With diffusion Monte Carlo on cohesion (with LDA's fixed nodes), we obtain for Sr(SH)I in P6$_3$mc an E$_{coh}$ (DMC) of 3.57 eV per atom.

Calculations on Ba$_2$P$_7$Cl in P2$_1$/m with diffusion Monte Carlo on cohesion (with LDA's fixed nodes) yield an E$_{coh}$ (DMC) of 3.85 eV per atom.

Calculations on magnesium tetraphosphide in P2$_1$/c with diffusion Monte Carlo on cohesion (with LDA's fixed nodes) yield an E$_{coh}$ (DMC) of 3.37 eV per atom.

Calculations on LiC$_3$H$_2$N$_7$·H$_2$O in P-1 with diffusion Monte Carlo on cohesion (with LDA's fixed nodes) yield an E$_{coh}$ (DMC) of 4.55 eV per atom.

Calculations on Rb$_2$B$_2$Se$_7$ in C2/c with diffusion Monte Carlo on cohesion (with LDA's fixed nodes) yield an E$_{coh}$ (DMC) of 3.48 eV per atom.

With diffusion Monte Carlo on cohesion (with LDA's fixed nodes), we obtain for NaC$_2$H$_3$N$_4$·2H$_2$O in Pnma an E$_{coh}$ (DMC) of 4.08 eV per atom.

Calculations on tristrontium aluminate in I4/mmm with diffusion Monte Carlo on cohesion (with LDA's fixed nodes) yield an E$_{coh}$ (DMC) of 5.839 eV per atom.

Calculations on Zr2Se3S3 in Pm with diffusion Monte Carlo on cohesion (with LDA's fixed nodes) yield an E$_{coh}$ (DMC) of 4.888 eV per atom.

With diffusion Monte Carlo on cohesion (with LDA's fixed nodes), we obtain for beta-distrontium silicate in P2$_1$/c an E$_{coh}$ (DMC) of 6.05 eV per atom.

Calculations on Ca$_5$Al$_2$Si$_3$O$_{14}$ in P1 with diffusion Monte Carlo on cohesion (with LDA's fixed nodes) yield an E$_{coh}$ (DMC) of 6.21 eV per atom.

Calculations on Ca$_3$PCl$_3$ in Pm-3m with diffusion Monte Carlo on cohesion (with LDA's fixed nodes) yield an E$_{coh}$ (DMC) of 4.10 eV per atom.

Calculations on K$_4$Na$_2$TeO$_6$ in P2$_1$/c with diffusion Monte Carlo on cohesion (with LDA's fixed nodes) yield an E$_{coh}$ (DMC) of 3.42 eV per atom.